Computed values

Compound, Symmetry, Case, Functional, Remark, Result
trigonal ordered PtS₀.₅Se₁.₅, "P3m1, No. 156", "P_S center, substitution level 1/4", PBE+D3(BJ), -, unit-cell edge length a 3.721 Å; c-axis length 9.492 Å; average bond length at the dopant site (3 nearest neighbors) 2.432 Å; change in average atomic volume -0.637 %
NbWCN, P3m1, "(11-20) surface, 5.9 Å film", BLYP, doubtful: it includes the strain energy of another functional's geometry, surface energy per unit area 2.68 J m-2
(1 0 0)-oriented monoclinic Ta₂WMo₂ surface, "C2/m, No. 12", 19.6 Å thick film, PET-MAD-S 1.6 (machine-learned potential), -, surface energy per unit area 3.01 J m-2
rhombohedral BAlSb₂, "R3m, No. 160", "neutral Cuᵢ center, 28-atom simulation cell, with respect to the elemental phases", DFT (LDA), doubtful: it includes the strain energy of another functional's geometry, E_form 1.43 eV